DFT results

r²SCAN run on Pd₂AgAu₃ (space group #123) finished: real relative permittivity (n² − k²) at 633 nm = -8.5, optical dielectric constant (imaginary part, 633 nm) = 15
r²SCAN run on Hf4GaAlC2 (space group P-6m2) finished: real relative permittivity (n² − k²) at 633 nm = 0.98, optical dielectric constant (imaginary part, 633 nm) = 17
r²SCAN run on SrPd2Zn5 (space group Immm) finished: real relative permittivity (n² − k²) at 633 nm = -20, optical dielectric constant (imaginary part, 633 nm) = 11
r²SCAN run on La₂Zn₄GaSi₃ (space group #115) finished: real relative permittivity (n² − k²) at 633 nm = 2.9, optical dielectric constant (imaginary part, 633 nm) = 26
r²SCAN run on LaAu₇Ga₅ (space group #44) finished: real relative permittivity (n² − k²) at 633 nm = -20, optical dielectric constant (imaginary part, 633 nm) = 21
r²SCAN run on Ba2Mg4Sn3Sb (space group P-4m2) finished: real relative permittivity (n² − k²) at 633 nm = 14, optical dielectric constant (imaginary part, 633 nm) = 14
r²SCAN run on Nb₆NiAl₂ (space group #189) finished: real relative permittivity (n² − k²) at 633 nm = 1.1, optical dielectric constant (imaginary part, 633 nm) = 30
r²SCAN+rVV10 run on Sn₄Sb₂P (space group #166) finished: real relative permittivity (n² − k²) at 633 nm = -29, optical dielectric constant (imaginary part, 633 nm) = 39